Formula & Space group & System & Functional & Remark & Electron affinity [eV] \\
\hline
Mn$_{2}$CrSrF$_{8}$ (100) & Cmmm, No. 65 & film thickness 10.5 Å & HSE & not the ground state & 2.79 \\
HfS2 & - & sheet & vdW-DF2 & - & 5.33 \\
ordered MoS$_{1.5}$Te$_{0.5}$ & Pmc2$_{1}$, No. 26 & isolated sheet, 1-layer & rVV10 & doubtful & 4.80 \\
LaSbP$_{2}$ (010) & Cm, No. 8 & film thickness 7.9 Å & LAK & - & 4.35 \\
β-nickel(II) pyrophosphate (110) & - & film thickness 5.0 Å & HSE & not the ground state & 4.06 \\
Sr$_{3}$V$_{2}$O$_{8}$ (strontium orthovanadate) & C2, No. 5 & (100) face, film thickness 8.7 Å & GGA-PBEsol & - & 2.76 \\
OsCrTlO$_{6}$ (11-20) & P312, No. 149 & film thickness 7.6 Å & r²SCAN & - & 5.90 \\
TiNaCs$_{2}$F$_{6}$ (110) & Fm-3m, No. 225 & film thickness 12.3 Å & HISS & doubtful: this k-mesh is coarse for a metal & 1.39 \\
BiSrNa (10-10) & P-62m, No. 189 & film thickness 21.6 Å & HSE & - & 2.52 \\
Cs5H4Br & C2/m & (010) surface, 9.1 Å film & BEEF-vdW & - & 1.61 \\
Bi$_{2}$CsF$_{7}$ & - & (100) thin film, ≈7-Å-thick layer with the outermost F substituted by H, indices in the ordered crystal's lattice basis & HSE & - & 2.52 \\
2H-cuprous aluminate (10-10) & - & film thickness 7.4 Å & PBEsol+U & - & 3.45 \\
SnTeS$_{4}$ & Pmn2$_{1}$, No. 31 & isolated sheet, 3 layers thick & LDA & - & 5.28 \\
Mg$_{5}$CaSe$_{6}$ (010) & C2/m, No. 12 & film thickness 11.7 Å & GGA-PBEsol & - & 4.09 \\
Au$_{2}$Rb$_{4}$O (010) & C2/m, No. 12 & film thickness 4.3 Å & HISS+SOC & - & 0.91 \\
TlAcSe$_{2}$ (11-20) & R-3m, No. 166 & film thickness 11.3 Å & sX-LDA & - & 2.86 \\
Ba2AuP & Fm-3m & (110) surface, 16.5 Å film & r2SCAN+D3(BJ)-ATM+SOC & - & 2.27 \\
Al$_{3}$InAs$_{2}$Sb$_{2}$ (11-20) & P3m1, No. 156 & film thickness 8.5 Å & HSE & - & 3.62 \\
Cs5CuSb2 & R-3m & (11-20) surface, 12.7 Å film & r²SCAN & - & 1.36 \\
CdK$_{2}$GeSe$_{4}$ (100) & I-42m, No. 121 & film thickness 4.0 Å & GGA-PBEsol & - & 3.44 \\
HgTi$_{2}$Br$_{4}$ (010) & C2/m, No. 12 & film thickness 8.6 Å & r²SCAN & - & 4.06 \\
LiCaCoH6 & F-43m & (110) surface, 7.1 Å film & GGA-PBEsol & - & 3.02 \\
Mn$_{2}$MgF$_{6}$ (10-11) & R-3, No. 148 & film thickness 9.2 Å & r²SCAN & - & 2.84 \\
Ba2ZnSn & P21/m & (010) surface, 9.6 Å film & GGA-PBEsol & - & 1.57 \\